DFT results

Q: What does r2SCAN+rVV10 give for the etch step (*Ge)GeH3 → *GeH + GeH2(g) (GeH2 leaving; once the site has reacted with 2 H2) on hydrogen-terminated germanium (110) with one Ge-H bond per top-layer atom (1.36 nm² surface cell) (remark: may include the relief of strain in an etched pit)?
A: The r(Ge–H) (newly formed bond, product) is 1.54 Å.

Task: estimate the RPBE//rev-vdW-DF2 result for the dissociation of adsorbed CH3C(CH3)NCCH2 into adsorbed CH3CCH3 and CH2CN on Ni/Si-terminated NiSi(010) (lattice parameters b < a < c) (remark: not checked against measurements).
Answer: energy change of the surface reaction, each species adsorbed on its own -0.14 eV

Q: What does HSE06 ΔSCF on r2SCAN geometries give for an O atom (neighbours Zn at 1.94 Å (which has 4 O), Ga at 1.95 Å (4 O), Zn at 1.99 Å (4 O), Zn at 2.06 Å (5 O); 3.65 Å from the defect) at interstitial H (charge -1; as H on metal; nearest metals Zn at 1.7 Å, Ga at 1.7 Å, Ga at 2.7 Å, Zn at 2.8 Å and Zn at 3.1 Å) in amorphous Ga-Zn oxide (Ga:Zn = 1:2) (remark: not checked against measurements; a learned potential made the glass; usually not the lowest form at this charge; without the cell's charged background, about 0.2 eV higher per unit of positive charge)?
A: The ΔBE(O 1s) relative to the O mean in the defect-free film is -0.34 eV.

Q: What does r2SCAN on HSE06 geometries give for an As-for-Si substitution adjacent to a Hf-for-Si substitution (As_Si–Hf_Si) in quartz (SiO2) [P3221] (charge 0, spin 1/2, about C1 symmetry, nucleus: O with 1 Si at 1.63 Å and 1 As at 1.75 Å, 1.75 Å from the atom with the most spin) (remark: this charge is never the stable one)?
A: The nuclear quadrupole coupling constant of ¹⁷O is -7.20 MHz and the net unpaired spin inside the atomic Voronoi polyhedron is 0.054 electrons.